{"formula": "amorphous Nb53Ti47 oxide", "xc": "r2SCAN+rVV10", "remark": "a learned potential made the glass", "average Z*(Nb) [e]": 6.32, "average Z*(O) [e]": -2.58, "average Z*(Ti) [e]": 5.30}
{"formula": "a-SiCN:H (26 at.% Si, 45 at.% C, 7 at.% N and 22 at.% H, mass density 2.226 g cm⁻³)", "xc": "r2SCAN+rVV10", "remark": "a learned potential made the glass", "harmonic heat capacity at 500 K [J g⁻¹ K⁻¹]": 1.20, "harmonic heat capacity at 600 K [J g⁻¹ K⁻¹]": 1.31}
{"formula": "a-GeSiTe (atomic ratio Ge:Si:Te = 28:8:64)", "xc": "r2SCAN with HSE06's shift", "remark": "a learned potential made the glass; this method failed a lab check: Tauc gap, between like materials", "calculated Tauc-plot optical bandgap [eV]": 0.607}
{"formula": "a-SbSe (atomic ratio Sb:Se = 47:53)", "xc": "r2SCAN+rVV10", "remark": "a learned potential made the glass; its conductivities tend to be high", "Cahill-Pohl minimum thermal conductivity at 300 K [W/(m·K)]": 0.27, "Cahill-Pohl lower limit to the thermal conductivity at high T [W/(m·K)]": 0.28, "compressional wave velocity [km s⁻¹]": 2.34, "vT [km s⁻¹]": 1.27}
{"formula": "a-In–Zn–Ga–O (23.9 at.% In, 16.9 at.% Zn, 2.6 at.% Ga and 56.6 at.% O)", "xc": "r2SCAN+rVV10", "remark": "a learned potential made the glass; this method failed its lab check; its conductivities tend to be low", "harmonic (Allen-Feldman) thermal conductivity at 600 K [W/(m·K)]": 0.858}
{"formula": "a-Zr–Y–O–N (32.1 at.% Zr, 4.4 at.% Y, 48.9 at.% O and 14.6 at.% N)", "xc": "r2SCAN+rVV10", "remark": "a learned potential made the glass; this method failed its lab check; its conductivities tend to be low", "harmonic (Allen-Feldman) thermal conductivity at 600 K [W/(m·K)]": 1.16}
{"formula": "amorphous Zr2Al2O7", "case": "Ta on Zr's site, mean over sites", "xc": "DFT-HSE06", "remark": "this method missed its lab check; a learned potential made the glass; only 3 of 6 sites gave a value", "unrelaxed charge transition level from E_VBM, +1 → 0 in the +1 geometry [eV]": 5.11, "vertical defect level below Ec, charge state +1 to 0 [eV]": 0.20}
{"formula": "a-In–Mg–Al–O (28.2 at.% In, 7.5 at.% Mg, 5.8 at.% Al and 58.5 at.% O)", "xc": "r2SCAN+rVV10", "remark": "a learned potential made the glass", "Cahill-Pohl minimum thermal conductivity at 300 K [W/(m·K)]": 0.97, "Cahill-Pohl lower limit to the thermal conductivity at high T [W/(m·K)]": 1.1, "compressional wave velocity [km s⁻¹]": 5.33, "vT [km s⁻¹]": 2.73}